Computed values

## Pd₆Ag₂BP (No. 148)
r2SCAN results
average Bader volume of Pd: 16.4 Å3
average Bader volume of Ag: 17.0 Å3
average Bader volume of B: 6.2 Å3
average Bader volume of P: 13.2 Å3

## Sc2CoPt9 (P4/mmm)
r2SCAN results
average Bader volume of Sc: 9.0 Å3
average Bader volume of Co: 9.9 Å3
average Bader volume of Pt: 17.4 Å3

## W₃Rh₃Pt₂ (No. 47)
r2SCAN results
average Bader volume of W: 13.5 Å3
average Bader volume of Rh: 14.5 Å3
average Bader volume of Pt: 16.9 Å3

## Cs₂AlBS₄ (No. 70)
r2SCAN+rVV10 results
average Bader volume of Cs: 38.4 Å3
average Bader volume of Al: 5.0 Å3
average Bader volume of B: 4.2 Å3
average Bader volume of S: 34.3 Å3